Relaxed structures from a DFT study of these cases:
- Sc in place of one Ti atom 1.3 Å below the Al-terminated Al3Ti(110) surface
- Sc in place of one Ti atom 4.0 Å below the Al-terminated Al3Ti(110) surface

They can include metastable forms, forms that only their symmetry keeps from distorting, and reference structures, such as a clean host or a free molecule. Many lattices were held, and may come from another functional. Learned potentials proposed many of the starting structures, and made any amorphous part.

A slab (42 Al, 1 Sc and 11 Ti atoms), relaxed in rev-vdW-DF2 with the first 18 atoms held:
54
Lattice="9.1961 0 0 -4.0263 7.6053 0 0 0 24.3" pbc="T T F"
Al 4.598 0 5.5
Al 6.992 1.268 5.5
Al 0.191 2.535 5.5
Al 2.585 3.803 5.5
Al 4.979 5.07 5.5
Al -1.823 6.338 5.5
Ti 0 0 6.854
Al 2.394 1.268 6.854
Ti 4.789 2.535 6.854
Al -2.013 3.803 6.854
Ti 0.381 5.07 6.854
Al 2.776 6.338 6.854
Al 4.598 0 8.209
Al 6.992 1.268 8.209
Al 0.191 2.535 8.209
Al 2.585 3.803 8.209
Al 4.979 5.07 8.209
Al -1.823 6.338 8.209
Ti 2.394 1.267 9.629
Al 4.789 2.535 9.559
Ti -2.012 3.803 9.629
Al 0.384 5.071 9.567
Ti 2.776 6.338 9.645
Al 5.168 7.604 9.567
Al 4.6 0.001 10.935
Al 6.992 1.268 10.935
Al 0.192 2.535 10.931
Al 2.587 3.803 10.935
Al 4.98 5.069 10.935
Al -1.822 6.338 10.931
Ti 9.195 -0.001 12.274
Al 2.395 1.266 12.312
Ti 4.789 2.535 12.254
Al -2.011 3.802 12.312
Ti 0.384 5.071 12.274
Al 2.776 6.338 12.351
Al 4.579 0.004 13.644
Al 7.002 1.287 13.644
Al 0.192 2.535 13.634
Al 2.577 3.784 13.644
Al 5 5.067 13.644
Al -1.822 6.338 13.634
Ti 2.39 1.265 15.013
Ti -2.008 3.806 15.013
Al 4.789 2.535 15.117
Al 0.035 0.019 15.22
Al 0.347 5.053 15.22
Sc 2.776 6.338 15.199
Al 0.191 2.536 16.286
Al -1.823 6.338 16.286
Al 4.519 0.082 16.352
Al 6.971 1.379 16.352
Al 2.607 3.692 16.351
Al 5.06 4.99 16.351

A slab (42 Al, 1 Sc and 11 Ti atoms), relaxed in rev-vdW-DF2 with the first 18 atoms held:
54
Lattice="9.1961 0 0 -4.0263 7.6053 0 0 0 24.3" pbc="T T F"
Al 4.598 0 5.5
Al 6.992 1.268 5.5
Al 0.191 2.535 5.5
Al 2.585 3.803 5.5
Al 4.979 5.07 5.5
Al -1.823 6.338 5.5
Ti 0 0 6.854
Al 2.394 1.268 6.854
Ti 4.789 2.535 6.854
Al -2.013 3.803 6.854
Ti 0.381 5.07 6.854
Al 2.776 6.338 6.854
Al 4.598 0 8.209
Al 6.992 1.268 8.209
Al 0.191 2.535 8.209
Al 2.585 3.803 8.209
Al 4.979 5.07 8.209
Al -1.823 6.338 8.209
Al 4.789 2.534 9.549
Al 0.005 0.002 9.566
Al 0.376 5.067 9.566
Ti 2.775 6.338 9.64
Ti 2.404 1.273 9.651
Ti 7.172 3.797 9.651
Al 7.013 1.259 10.929
Al 0.19 2.535 10.942
Al 2.563 3.811 10.929
Al 4.983 5.092 10.929
Al -1.823 6.338 10.942
Al 0.566 7.583 10.929
Sc 4.787 2.535 12.338
Ti 0.392 5.076 12.274
Al 2.774 6.337 12.334
Ti 5.156 7.598 12.274
Al 2.35 1.244 12.351
Al -1.972 3.825 12.352
Al 7.029 1.243 13.68
Al 0.189 2.534 13.657
Al 2.545 3.825 13.68
Al 4.979 5.114 13.68
Al -1.824 6.337 13.657
Al 0.568 7.56 13.68
Ti 2.406 1.274 15.074
Ti 7.166 3.794 15.074
Ti 2.773 6.337 15.055
Al 0.005 0.003 15.198
Al 0.371 5.065 15.198
Al 4.786 2.534 15.359
Al 7.002 1.249 16.331
Al 0.187 2.534 16.309
Al 2.568 3.818 16.331
Al 4.969 5.089 16.332
Al -1.826 6.337 16.309
Al 0.575 7.583 16.331
